vdW-DF2 run on Ba3MgO4 (Pm-3m) (remark: doubtful: the cell and its end members may not have kept one structure) finished: formation energy referenced to the Fm-3m phases of MgO and BaO = 356.7 meV atom⁻¹